Compound; Space group; Case; Functional; Remark; Energy of substitution [eV]
tetragonal CaNb₂Ir₂; I4/mmm; Ta_Nb, 1-in-10 replacement; MACE-MPA-0 (machine-learned potential); -; -0.15
tetragonal Fe₄Co₅; I4/mmm; Mn_Fe, 1-in-12 replacement; DFT-PBEsol; -; 0.26
monoclinic Cu₂CdGeSTe₃; Cm; P_Te (site 1 of 2), 1-in-12 replacement; GAM; doubtful: it includes the strain energy of another functional's geometry; 0.89
tetragonal copper(II) aluminate (CuAl₂O₄); I4₁/amd; Ge_Al, 1-in-8 replacement; DFT-r2SCAN; -; 3.40
hexagonal beta-CuCNS; -; Ga_Cu, 1-in-8 replacement; AM05; doubtful: it includes the strain energy of another functional's geometry; 0.67
rhombohedral indium gallium zinc oxide (InGaZnO₄); R3m; B_Ga, 1-in-4 replacement; DFT-r2SCAN; -; 1.38
A15 triniobium germanide; Pm3̄n; Ta_Ge, 1-in-8 replacement; BEEF-vdW; doubtful: it includes the strain energy of another functional's geometry; 0.42
TiCu2Al; Fm-3m; Pt substituting for Al, 1 in 8; DFT-r2SCAN; -; -0.41
triclinic Ge₇S₃SeTe₃; P1; Cu_Ge (next to 1 S and 2 Se), 1-in-14 replacement; DFT-PBEsol; doubtful; 0.37
tetragonal CsCo₂Se₂; I4/mmm; Br_Se, 1-in-10 replacement; PET-OMat-S (machine-learned potential); -; 0.85
monoclinic ordered Si₀.₅Ge₀.₃₇₅Sn₀.₁₂₅; C2; C_Sn, 1-in-6 replacement; DFT-PBEsol; -; 0.56
delafossite silver indium oxide; R3̄m; Ga_Ag, 1-in-7 replacement; r2SCAN+rVV10; -; -0.47
monoclinic Y₂Sc₃InN₆; C2; C_N (site 1 of 3), 1-in-18 replacement; DFT-HSE06; -; 4.18
SrNbNO2; Ima2; As substituting for N, 1 in 6; DFT-HSE06; doubtful: it includes the strain energy of another functional's geometry; 3.36
trigonal W₂Mo₂STe₇; P3m1; Sn_W (next to 6 Te), 1-in-6 replacement; MACE-MPA-0 (machine-learned potential); doubtful: it includes the strain energy of another functional's geometry; 2.08
ZrSiO4; I41/amd; Cr substituting for Si, 1 in 8; BLYP; doubtful: it includes the strain energy of another functional's geometry; 2.54
ilmenite-type magnesium metasilicate; -; Sb_Si, 1-in-8 replacement; DFT-HSE06; doubtful: it includes the strain energy of another functional's geometry; 7.18
trigonal Sn₅Te₇; P3̄m1; Sb_Sn (site 2 of 3), 1-in-15 replacement; DFT-HSE06; doubtful: it includes the strain energy of another functional's geometry; 0.26
A15 V₃Pd; -; Ti_V, 1-in-24 replacement; r2SCAN+SOC; doubtful: it includes the strain energy of another functional's geometry; -0.39
hexagonal Fe₅Si₃; P6₃/mcm; In_Fe (15-fold site), 1-in-20 replacement; SCAN+rVV10; doubtful: it includes the strain energy of another functional's geometry; 1.81
cubic SnF₃; Fm3̄m; Al_Sn (site 2 of 2), 1-in-8 replacement; DFT (LDA); doubtful: it includes the strain energy of another functional's geometry; -3.37
ScIn3Ga4N8; Pm; O substituting for N (site 8 of 8), 1 in 16; DFT-HSE06; doubtful: it includes the strain energy of another functional's geometry; -1.32
trigonal VCo₂NiSi₅; P3m1; Ge_Si (site 1 of 5), 1-in-20 replacement; DFT-r2SCAN; -; 0.71
LiGaSi₂O₆ clinopyroxene; C2/c; Bi_Si, 1-in-8 replacement; DFT-r2SCAN; -; 8.17
tetragonal SrRhCoSi₂; I4̄m2; Ni_Si, 1-in-10 replacement; DFT-r2SCAN; -; 2.24
keithconnite (Pd₂₀Te₇); -; Br_Te (12-fold site), 1-in-14 replacement; DFT-r2SCAN; doubtful: it includes the strain energy of another functional's geometry; 1.51
monoclinic In₅P₂AsSb₂; Cm; O_P, 1-in-6 replacement; DFT-HSE06; -; -0.18
orthorhombic Cd₂GeAs₄; Pnma; Hf_Cd, 1-in-8 replacement; PET-OMAD-S (machine-learned potential); -; -0.11
cubic NaAg₃ZrSe₄; P4̄3m; Pb_Na, 1-in-4 replacement; DFT-PBEsol; -; 2.84
orthorhombic ordered Cd₀.₅Hg₀.₅S; Pmc2₁; Sb_S (site 2 of 2), 1-in-16 replacement; MACE-MPA-0+D3(BJ) (machine-learned potential); -; 1.70
hexagonal SrTa₄O₁₁; P6₃22; Cu_Ta (site 1 of 2), 1-in-8 replacement; r2SCAN+rVV10; -; 13.05
orthorhombic Mg₂PdO₄; Cmmm; Ir_Pd, 1-in-4 replacement; r2SCAN+rVV10; -; -0.16